PtTi (Pnma) was studied in HISS (remark: doubtful: it includes the strain energy of another functional's geometry), where its energy relative to the P213 structure equals -166.2 meV/atom.